Simulation summary

SnO2 [Pbcn], (100) surface; PET-MAD, on structures that it relaxed and DFT didn't (remark: on (100), nearest to O and Sn); barrier to splitting gaseous H2 by a learned potential, which relaxed the structures: 0.14 eV; barrier to splitting adsorbed H2 by a learned potential, which relaxed the structures: 0.26 eV; transition-state energy for splitting H2 by a learned potential, which relaxed the structures: 0.14 eV
(101)-oriented L10 CdPt surface; PET-MAD, on structures that it relaxed and DFT didn't (remark: on (101)); barrier to splitting gaseous H2 by a learned potential, which relaxed the structures: 0.00 eV